Simulation summary

We ran r2SCAN+rVV10 on non-crystalline Ga0.38Sn0.33In0.29O1.67 (remark: a learned potential made the glass; this method failed its lab check; its conductivities tend to be low) and found that its k_AF (T = 600 K) is 0.911 W m-1 K-1.
When amorphous Sb27Se73 is calculated with r2SCAN+rVV10 (remark: a learned potential made the glass; this method failed its lab check; its conductivities tend to be low), the k_AF (T = 600 K) is 0.155 W m-1 K-1.
When amorphous Si52Sr35Al13 oxide is calculated with r2SCAN+rVV10 (remark: a learned potential made the glass; this method failed its lab check; its conductivities tend to be low), the k_AF (T = 600 K) is 0.744 W m-1 K-1.
When amorphous Si54Al28Ge18 oxide is calculated with r2SCAN+rVV10 (remark: a learned potential made the glass; this method failed its lab check; its conductivities tend to be low), the k_AF (T = 600 K) is 0.990 W m-1 K-1.